Calculated properties

| Compound | Case | Theory | Remark | Result |
|---|---|---|---|---|
| hydroxylated anatase TiO2(001), with 4.7 terminal OH per nm² | surface Ti atom (bonded to 5 O, and to N of the adsorbate; 1.5 Å below the adsorbate-free surface's top heavy atom) beside intact adsorbed SiMe3(NMe2), coverage 0.78 per nm² | PBEsol ΔSCF on r2SCAN+rVV10 geometries | its lab check passed, but had no case like this; the real surface's full reconstruction is left out; its calibration, in a metal, may not carry over; at best metastable, as a reacted form is lower; less sure for a transition metal in a compound | BE(Ti 2p3/2) relative to E<sub>vac</sub> of the surface prior to adsorption (single-line experimental calibration) 462.88 eV |
| clean NiSi(010) surface (indexed in Pnma with b as the shortest axis) | Ti atom (bonded to 4 Cl, and to Si of the surface) of intact adsorbed TiCl4, adsorption density 0.89 nm⁻² | PBEsol ΔSCF on r2SCAN+rVV10 geometries | its lab check passed, but had no case like this; the thin slab distorts; the surface is metastable, as it has a lower form; may be in another magnetic state; its calibration, in a metal, may not carry over; at best metastable, as a reacted form is lower; less sure for a transition metal in a compound | Ti 2p3/2 BE (vs. E<sub>F</sub>, one-point calibration to experiment) 454.28 eV |
| TiN(001)/m-HfO<sub>2</sub>(010)/TiN(001) stack with 3.7 extra O atoms per nm² | Ti atom (bonded to 2 O at 1.93 to 2.21 Å and 4 N at 2.02 to 2.25 Å; bonded to the added O; in the electrode's outer plane) at O on N's site (in the electrode's outer plane) in a stack | PBEsol ΔSCF on r2SCAN geometries | atoms' shifts narrowly missed their lab check; one small model of the interface | Ti 2p3/2 BE (vs. E<sub>F</sub>, calibrated to one measured line) 456.21 eV; ΔE<sub>B</sub>(Ti 2p) relative to the electrode-interior average without the defect 0.78 eV; initial-state component of the Ti 2p binding-energy shift, referenced to the average peak position inside the electrode in the defect-free structure 0.91 eV; Ti 2p BE shift due to core-hole screening, relative to the mean line inside the electrode with the defect absent -0.13 eV |
| clean C54-TiSi<sub>2</sub>(001) slab | surface Ti atom (bonded to 8 Si, and to Co of the adsorbate; level with the adsorbate-free surface's top heavy atom) beside reacted CoCp(CO)2 (split into C5H5Co (on Si and Ti), CO (on Ti) and CO (on Si and Ti)), adsorption density 0.64 nm⁻² | PBEsol ΔSCF on r2SCAN+rVV10 geometries | its lab check passed, but had no case like this; the thin slab distorts; the surface is metastable, as it has a lower form; its calibration, in a metal, may not carry over; other products may be lower | Ti 2p3/2 BE (vs. E<sub>F</sub>, one-point calibration to experiment) 453.96 eV |
| OH-terminated m-HfO<sub>2</sub>(-111) (terminal OH: 2.3 nm⁻², bridging OH: 2.3 nm⁻²) | Ti atom (in C9H21O3Ti; bonded to 3 O, and to 2 O of the surface) of the adsorbed product of the step O-H* + Ti(OiPr)4 → O-Ti(OiPr)3* + iPrOH, adsorption density 0.76 nm⁻² | r2SCAN ΔSCF on r2SCAN+rVV10 geometries | its lab check passed, but had no case like this; its calibration, in a metal, may not carry over; the product may have lower forms; less sure for a transition metal in a compound | BE(Ti 2p3/2) relative to E<sub>vac</sub> of the surface prior to adsorption (single-line experimental calibration) 462.45 eV |
| TiN(001)/m-ZrO<sub>2</sub>(010)/TiN(001) stack with 5.5 extra O atoms per nm² | Ti atom (bonded to 3 O at 1.78 to 2.32 Å and 2 N at 1.94 to 2.05 Å; 1.7 Å from the defect's centre; 0.8 Å outside the electrode's outer plane) at a Ti vacancy (in the electrode's outer plane) in a stack | r2SCAN ΔSCF | atoms' shifts narrowly missed their lab check; one small model of the interface; includes a wider rearrangement of the stack; atoms move off their sites | Ti 2p3/2 BE (vs. E<sub>F</sub>, calibrated to one measured line) 456.39 eV; ΔE<sub>B</sub>(Ti 2p) relative to the electrode-interior average without the defect 1.35 eV |
| bare TiN(100) | surface Ti atom (bonded to 5 N, and to F of the adsorbate; 0.1 Å above the adsorbate-free surface's top heavy atom; one of 2 alike) beside reacted XeF2 (split into Xe (on Ti) and 2 × F (on Ti)), coverage 0.86 per nm² | PBEsol ΔSCF on r2SCAN+rVV10 geometries | its lab check passed, but had no case like this; its calibration, in a metal, may not carry over; other products may be lower | Ti 2p3/2 BE (vs. E<sub>F</sub>, one-point calibration to experiment) 455.56 eV |
| orthorhombic Hf<sub>0.5</sub>Zr<sub>0.5</sub>O<sub>2</sub> thin film between (111)-oriented TiN electrodes, with 5.6 additional oxygen atoms per square nanometer | Ti atom (bonded to 2 O at 1.92 to 2.60 Å and 3 N at 2.03 to 2.04 Å; in the electrode's outer plane that the polarization points away from) in a stack | PBEsol ΔSCF on r2SCAN geometries | atoms' shifts narrowly missed their lab check; one small model of the interface; the oxide has a head-to-head domain wall | Ti 2p3/2 BE (vs. E<sub>F</sub>, calibrated to one measured line) 455.25 eV; ΔE<sub>B</sub>(Ti 2p) relative to the mean line inside the electrode -0.35 eV; initial-state component of the titanium 2p chemical shift from the mean peak position inside the electrode -0.32 eV; final-state contribution to the Ti 2p core-level shift relative to the mean line inside the electrode -0.03 eV |
| TiN(001)/a-Al<sub>2</sub>O<sub>3</sub>/TiN(001) stack with 5.2 extra O atoms per nm² | Ti atom (bonded to 2 O at 1.87 to 2.19 Å and 4 N at 2.05 to 2.21 Å; bonded to the added O; in the electrode's outer plane) at O on N's site (in the electrode's outer plane) in a stack | PBEsol ΔSCF on r2SCAN geometries | atoms' shifts narrowly missed their lab check; one small model of the interface; the stack has a lower, rebuilt form | Ti 2p3/2 BE (vs. E<sub>F</sub>, calibrated to one measured line) 456.28 eV; ΔE<sub>B</sub>(Ti 2p) relative to the electrode-interior average without the defect 0.79 eV; initial-state component of the Ti 2p binding-energy shift, referenced to the average peak position inside the electrode in the defect-free structure 0.70 eV; Ti 2p BE shift due to core-hole screening, relative to the mean line inside the electrode with the defect absent 0.09 eV |
| clean RuAl(110) slab | Ti atom (bonded to 4 F, and to Ru of the surface) of intact adsorbed TiF4, adsorption density 1.00 nm⁻² | r2SCAN ΔSCF on r2SCAN+rVV10 geometries | its lab check passed, but had no case like this; its calibration, in a metal, may not carry over; less sure for a transition metal in a compound | Ti 2p3/2 BE (vs. E<sub>F</sub>, one-point calibration to experiment) 455.61 eV |
| pristine p(2×2)-reconstructed Si(100) with buckled dimers | Ti atom (bonded to 4 O, and to 2 Si of the surface) of intact adsorbed Ti(OMe)4, adsorption density 0.85 nm⁻² | PBEsol ΔSCF on r2SCAN+rVV10 geometries | its lab check passed, but had no case like this; its calibration, in a metal, may not carry over; less sure, as electrons probably drifted into a level that the hole pulls down; less sure for a transition metal in a compound | BE(Ti 2p3/2) relative to E<sub>vac</sub> of the surface prior to adsorption (single-line experimental calibration) 461.55 eV |
| gaseous tetrakis(dimethylamido)titanium (Ti(NMe2)4) | Ti atom (bonded to 4 N), single molecule in vacuum | PBEsol ΔSCF on r2SCAN+rVV10 geometries | its calibration, in a metal, may not carry over; less sure for a transition metal in a compound | Ti 2p3/2 binding energy (referenced to the vacuum level, calibrated to one measured line) 460.31 eV |